* thermal ALD of W on W(110) from WOF4, then SiH4, doses: 10 Pa for 2 s then 100 Pa for 10 s, with 5 s purges: a mean-field microkinetic model on rev-vdW-DF2 (worse than guessing on published processes) (remark: this model missed its lab check; some by-products' volatility is assumed; saturation is unsure, as dense layers rebuild the surface; no growth of W, with solid WSi2 favoured; that may be false, as this functional puts deposition too far uphill; the outcome rests on a by-product's vapour pressure, which is very unsure; the cycles swing, perhaps falsely, and their mean is taken) net W growth per cycle (100 °C) 0.10 atoms/nm²